Calculated properties

Ba2BiO2SbTe3 [Cm] by DFT (PBEsol) (remark: doubtful) → static dielectric constant ε0 43.4
Na3TeF [Pm-3m], at 4 GPa by DFT (r2SCAN) → static dielectric constant ε0 7.4